formula, space group, theory, formation energy [eV/atom]
K₂OsO₂Cl₄, I4/mmm, DFT (r2SCAN), -1.5